compound	case	method	remark	result
hydrolysis of the Sn–O bond in the SnO₂ cluster model Sn(OH)₃-OSn(OH)₃ by H2O in aqueous solution	4 further explicit waters, in pure water, hydrolysis	ωB97M-V/SMD//B3LYP-D4	this method missed its lab check; includes the metal's uptake of water; the metal may hold too few waters; forms with a further bridge, which can be much lower, were left out	electronic energy of the reactant complex relative to the separated reactants -183.0 kJ/mol; electronic energy of the transition state relative to the separated reactants (Sn-O breaks and H transfer) -126.4 kJ/mol; electronic energy of the product complex relative to the separated reactants -146.6 kJ/mol
aqueous Sn-O scission with HF₂⁻ as the etching species (Sn(OH)₃-OSn(OH)₃ cluster for SnO₂)	2 further explicit waters, etchant at 1 mol/L, a path on which the metal first binds the new group	ωB97M-V/SMD//B3LYP-D4	this method missed its lab check; includes the metal's uptake of water; the metal may hold too few waters; forms with a further bridge, which can be much lower, were left out	electronic energy of the reactant complex relative to the separated reactants -110.9 kJ/mol; electronic energy of the first transition state relative to the separated reactants (Sn-F forms and H transfer) -101.2 kJ/mol; electronic energy of the first intermediate relative to the separated reactants (with the bond whole and a new group other than water on the metal) -171.5 kJ/mol; electronic energy of the second transition state relative to the separated reactants (Sn-F forms) -155.7 kJ/mol; electronic energy of the second intermediate relative to the separated reactants (with the bond whole and a new group other than water on the metal) -224.5 kJ/mol; electronic energy of the third transition state relative to the separated reactants (Sn-O breaks) -173.2 kJ/mol
the aqueous cleavage of the Ge-O bond of Ge(OH)3-OH by water	3 further explicit waters, in pure water, associative path	ωB97M-V/SMD//B3LYP-D4	this method missed its lab check	electronic energy of the reactant complex relative to the separated reactants -41.6 kJ/mol; electronic energy of the first transition state relative to the separated reactants (Ge-O forms) -22.4 kJ/mol; electronic energy of the first intermediate relative to the separated reactants (adduct) -27.2 kJ/mol; electronic energy of the second transition state relative to the separated reactants (2 H transfers) 5.5 kJ/mol; electronic energy of the second intermediate relative to the separated reactants (adduct) -0.5 kJ/mol; electronic energy of the third transition state relative to the separated reactants (2 H transfers) 5.4 kJ/mol
the aqueous cleavage of the Si-Sb bond of SiH2(OH)-SbH2 (a cluster model of antimony-doped silicon) by water (helped by H3PO4)	3 further explicit waters, etchant at 1 mol/L, direct path with no adduct	ωB97M-V/SMD//B3LYP-D4	this method missed its lab check	electronic energy of the reactant complex relative to the separated reactants -36.6 kJ/mol; electronic energy of the first transition state relative to the separated reactants (Si-O forms, Si-Sb breaks and H transfer) 18.3 kJ/mol; electronic energy of the intermediate relative to the separated reactants (with the bond broken and a new group on the center) -1.0 kJ/mol; electronic energy of the second transition state relative to the separated reactants (H transfer) 12.1 kJ/mol; electronic energy of the product complex relative to the separated reactants -100.5 kJ/mol
the aqueous cleavage of the Si-N bond of SiCl(OH)2-NHSiH3 (a cluster model of nitride with leftover Cl) by HF with H3PO4	3 further explicit waters, etchant at 1 mol/L, its parts already together, associative path	ωB97M-V/SMD//B3LYP-D4	this method missed its lab check	electronic energy of the reactant complex relative to the separated reactants -44.5 kJ/mol; electronic energy of the first transition state relative to the separated reactants (Si-O forms and H transfer) -23.0 kJ/mol; electronic energy of the first intermediate relative to the separated reactants (adduct) -24.7 kJ/mol; electronic energy of the second transition state relative to the separated reactants (H transfer) -20.5 kJ/mol; electronic energy of the second intermediate relative to the separated reactants (adduct) -54.0 kJ/mol; electronic energy of the third transition state relative to the separated reactants (Si-F forms and 2 H transfers) -30.1 kJ/mol
W-O bond cleavage in WO₂(OH)-OWO₂OH by (COOH)2(aq), with WO₂(OH)-OWO₂OH as a model cluster for WO₃	3 further explicit waters, etchant at 1 mol/L, a path on which the metal first binds the new group	ωB97M-V/SMD//B3LYP-D4	this method missed its lab check; includes the metal's uptake of water; the metal may hold too few waters; forms with a further bridge, which can be much lower, were left out	electronic energy of the reactant complex relative to the separated reactants -110.6 kJ/mol; electronic energy of the first transition state relative to the separated reactants (W-O forms) -94.7 kJ/mol; electronic energy of the first intermediate relative to the separated reactants (with the bond whole and a new group other than water on the metal) -114.7 kJ/mol; electronic energy of the second intermediate relative to the separated reactants (with the bond whole and a new group other than water on the metal) -148.3 kJ/mol; electronic energy of the third transition state relative to the separated reactants (W-O breaks) -108.7 kJ/mol; electronic energy of the product complex relative to the separated reactants -123.7 kJ/mol
breaking of the silicon–nitrogen bond of Si(CH₃)₂(NH₂)-NHSiH₃, a cluster mimicking SiCN, by the F⁻ anion with the NH₄⁺ cation in water	3 further explicit waters, etchant at 1 mol/L, its parts already together, associative path	ωB97M-V/SMD//B3LYP-D4	this method missed its lab check	electronic energy of the reactant complex relative to the separated reactants -41.1 kJ/mol; electronic energy of the first transition state relative to the separated reactants (Si-F forms and H transfer) 8.9 kJ/mol; electronic energy of the intermediate relative to the separated reactants (adduct) -28.0 kJ/mol; electronic energy of the second transition state relative to the separated reactants (Si-N breaks) -28.3 kJ/mol; electronic energy of the product complex relative to the separated reactants -88.9 kJ/mol
NH₃-aided aqueous reaction of water with the SiCN model cluster Si(CH₃)₂(NH₂)-NHSiH₃ that breaks the Si–N bond	3 further explicit waters, etchant at 1 mol/L, associative path	ωB97M-V/SMD//B3LYP-D4	this method missed its lab check	electronic energy of the reactant complex relative to the separated reactants -42.2 kJ/mol; electronic energy of the first transition state relative to the separated reactants (Si-O forms and H transfer) 27.4 kJ/mol; electronic energy of the intermediate relative to the separated reactants (adduct) -57.3 kJ/mol; electronic energy of the second transition state relative to the separated reactants (Si-N breaks and 2 H transfers) -1.2 kJ/mol; electronic energy of the product complex relative to the separated reactants -64.9 kJ/mol
reaction of HF with Ti(OH)₃–OTi(OH)₃ (model compound for TiO₂) that cleaves the Ti–O linkage in aqueous solution	no further explicit waters, etchant at 1 mol/L, a path on which the metal first binds the new group	ωB97M-V/SMD//B3LYP-D4	this method missed its lab check; includes the metal's uptake of water; the metal may hold too few waters; forms with a further bridge, which can be much lower, were left out	electronic energy of the reactant complex relative to the separated reactants -42.7 kJ/mol; electronic energy of the first transition state relative to the separated reactants (Ti-F forms and H transfer) -36.9 kJ/mol; electronic energy of the first intermediate relative to the separated reactants (with the bond whole and a new group other than water on the metal) -95.6 kJ/mol; electronic energy of the second transition state relative to the separated reactants (2 H transfers) -23.0 kJ/mol; electronic energy of the second intermediate relative to the separated reactants (with the bond whole and a new group other than water on the metal) -63.6 kJ/mol; electronic energy of the third transition state relative to the separated reactants (Ti-O breaks) -49.4 kJ/mol
reaction of HF with SiF₃–OSiH₃ (model compound for SiO₂) that cleaves the Si–O linkage in aqueous solution	no further explicit waters, etchant at 1 mol/L, associative path	ωB97M-V/SMD//B3LYP-D4	this method missed its lab check	electronic energy of the reactant complex relative to the separated reactants -13.7 kJ/mol; electronic energy of the first transition state relative to the separated reactants (Si-F forms and H transfer) 69.1 kJ/mol; electronic energy of the intermediate relative to the separated reactants (adduct) -28.5 kJ/mol; electronic energy of the product complex relative to the separated reactants -14.2 kJ/mol
aqueous cleavage of the Si-O bond of Si(OH)3-OAl(OH)3⁻ (a cluster model of a silicate of Al) by HF with H3O⁺	3 further explicit waters, etchant at 1 mol/L, its parts already together, associative path	ωB97M-V/SMD//B3LYP-D4	this method missed its lab check; includes the metal's uptake of water; the metal may hold too few waters; forms with a further bridge, which can be much lower, were left out	electronic energy of the reactant complex relative to the separated reactants -136.9 kJ/mol; electronic energy of the first transition state relative to the separated reactants (Si-F forms) -105.4 kJ/mol; electronic energy of the first intermediate relative to the separated reactants (adduct) -111.4 kJ/mol
aqueous Ge-O scission with HF₂⁻ as the etching species (Ge(OGeH₃)(OH)₂-OGeH₃ cluster for GeO₂)	3 further explicit waters, etchant at 1 mol/L, associative path	ωB97M-V/SMD//B3LYP-D4	this method missed its lab check	electronic energy of the reactant complex relative to the separated reactants -48.6 kJ/mol; electronic energy of the first transition state relative to the separated reactants (Ge-F forms) -41.7 kJ/mol; electronic energy of the first intermediate relative to the separated reactants (adduct) -62.2 kJ/mol; electronic energy of the second transition state relative to the separated reactants (H transfer) -48.7 kJ/mol; electronic energy of the second intermediate relative to the separated reactants (adduct) -67.9 kJ/mol; electronic energy of the third transition state relative to the separated reactants (Ge-O breaks) -46.6 kJ/mol